First-principles data

| compound | space group | case | method | E − E(Pm order, 75% unlike pairs) [meV per atom] |
|---|---|---|---|---|
| Co6Al5Ga3 | Pm | Pm order with 50% unlike pairs | PET-OMat-S (machine-learned potential) | 0.898 |
| Hf2CoNiSi2Ge2 | Pm | Pm order with 50% unlike pairs | PET-OMat-S (machine-learned potential) | 9.236 |